First-principles data

calcium acetylide-I, (110)-oriented surface, d_slab = 8.1 Å
functional: DFT (PBEsol)
electron affinity: 3.62 eV

SbOBr3 (C2/m, No. 12), neutral vacant Br site (Va_Br) (site 2 of 3), supercell size: 30 atoms
functional: DFT-LDA
density of states within about 0.4 eV of the Fermi level: 0.528 states/eV per atom

Nb2CN (P3m1, No. 156), (11-20)-oriented surface, d_slab = 5.0 Å
functional: PET-MAD-S 1.6 (machine-learned potential)
surface energy: 1.75 J/m²

KMgAs (Pmmn), Bi substituting for Mg, under -3% of biaxial strain in the (100) plane (on the ordered crystal's own axes), 1 in 8
functional: SevenNet-l3i5+D3(BJ) (machine-learned potential)
substitution energy: 2.04 eV

CoNiSi2 (Pmc21, No. 26), neutral vacant Si site (Va_Si) (next to 4 Co, 2 Ni and 2 Si), 32-atom cell, μ_i = μ_i(pure element)
functional: PET-OMat-S (machine-learned potential)
formation energy: 2.74 eV

InGaSe2 (R3m, No. 160), freestanding sheet, 3 monolayers
functional: PBE+D3(BJ)
remark: doubtful
ionization potential: 5.66 eV

Hf2ZrTiWN5 (Imm2)
functional: r2SCAN meta-GGA
density: 11.37 g/cm³
mean distance to the nearest neighbour: 2.192 Å
lattice constant a: 3.137 Å
lattice constant b: 4.448 Å
lattice constant c: 15.70 Å
mean distance from Ti to its 6 nearest neighbours: 2.186 Å

beta-germanium(IV) nitride (P63/m, No. 176), (0001)-oriented surface, d_slab = 6.1 Å
functional: DFT (PBE)
computed smallest direct gap: 1.241 eV

Mg4AsBr5 (P-62m, No. 189)
functional: PET-OMAD-S+D3(BJ) (machine-learned potential)
formation energy: -1.31 eV per atom

hcp copper, neutral lattice vacancy (Va_Cu), supercell size: 36 atoms
functional: r2SCAN meta-GGA
density of states within about 0.4 eV of the Fermi level: 0.291 states/eV per atom

Sc2BiAlO6 (R3, No. 146)
functional: r2SCANh
computed band gap: 3.60 eV

tantalum metal (Im-3m, No. 229), (110)-oriented surface, d_slab = 13.9 Å
functional: DFT (PBE)
remark: doubtful: it includes the strain energy of another functional's geometry
surface energy: 2.36 J/m²
observed: Ta (bcc, Im-3m): mean surface energy = 2.9 J/m² (best value, extrapolated to 0 K)

HfSnS4 (P-3m1, No. 164), neutral vacant S site (Va_S) (next to 3 Sn), supercell size: 24 atoms
functional: PBE+D3(BJ)
mean outward shift of the defect site's first shell of neighbours: 0.002 Å
largest shift of a host atom: 0.687 Å

LaGeSn (I-4m2, No. 119)
functional: DFT (PBE)
lattice constant a: 4.335 Å
lattice constant c: 17.76 Å
density: 6.573 g/cm³
mean distance to the nearest neighbour: 2.885 Å
shortest distance between two atoms: 2.561 Å

TiWAl6 (C2/m, No. 12), Sn-on-Al substitution (Sn_Al) (next to 8 Al, 1 Ti and 3 W), site fraction 1/18
functional: DFT (PBE)
density of states within about 0.4 eV of the Fermi level: 0.338 states/eV per atom

Hf3CN2 (P2/m, No. 10), S-on-N substitution (S_N) (site 1 of 3), site fraction 1/8
functional: DFT (PBE)
remark: doubtful: it includes the strain energy of another functional's geometry
substitution energy: 2.61 eV

Ta3Mo3Al2C4 (P3m1, No. 156), Si-on-Al substitution (Si_Al) (site 1 of 2), doped with 16.7% silicon
functional: DFT (PBEsol)
lattice constant a: 3.063 Å
lattice constant c: 18.59 Å
mean distance from the doped site to its 12 nearest neighbours: 2.890 Å
change in volume per atom: -0.451 %

InAl2NP2 (P3m1, No. 156), (11-20)-oriented surface, d_slab = 7.5 Å
functional: DFT (PBE)
mean distance to the nearest neighbour: 2.177 Å
distance between the film's outermost nuclei: 6.853 Å
shortest distance between two atoms: 1.865 Å

CdZnTe2 (P3m1), (11-20) surface, 6.8 Å film
functional: HSEsol
computed band gap: 2.64 eV

W2Mo2Se3Te5 (Pm, No. 6), As-on-Te substitution (As_Te) (site 3 of 5), site fraction 1/10
functional: r2SCAN+D3(BJ)
lattice constant a: 6.155 Å
lattice constant b: 3.397 Å
lattice constant c: 13.48 Å
mean distance from the doped site to its 3 nearest neighbours: 2.537 Å
change in volume per atom: -2.320 %

HfMoN2 (P-6m2, No. 187), (11-20)-oriented surface, d_slab = 8.8 Å
functional: DFT (PBEsol)
mean distance to the nearest neighbour: 2.106 Å
distance between the film's outermost nuclei: 7.499 Å
shortest distance between two atoms: 2.001 Å

TaWN2 (P3m1, No. 156), neutral vacant N site (Va_N) (next to 3 Ta and 1 W), referenced to the elemental phases, 32 atoms per supercell, biaxial ε_∥ = +0.8% in (0001)
functional: PW91
remark: doubtful: it includes the strain energy of another functional's geometry
formation energy: 1.91 eV

In3GaPSb3 (Amm2, No. 38), neutral In antisite on the Ga site (In_Ga), 32-atom cell, μ_i = μ_i(pure element)
functional: r2SCAN meta-GGA
formation energy: 0.11 eV

La3ScGa2Te9 (P31m, No. 157)
functional: PET-MAD-S 1.6 (machine-learned potential)
remark: doubtful: it includes the strain energy of another functional's geometry
formation energy: -1.16 eV per atom